Q: What does r2SCAN meta-GGA give for Si-doped Σ9 (114)[1-10] symmetric tilt grain boundary in bcc W (W-site substitution, d = 1.4 Å from the GB plane, GB area per solute 0.85 nm²) (remark: this method missed its lab check)?
A: The dopant or impurity segregation energy, bulk W substitutional site as zero (negative if trapped) is -0.72 eV.